Computed values

Within DFT-PBE, the point defect Ti_Mo in WMoN2 (space group No. 156) (1 in 9) (remark: doubtful: it includes the strain energy of another functional's geometry) is found to have a substitution energy of -2.02 eV.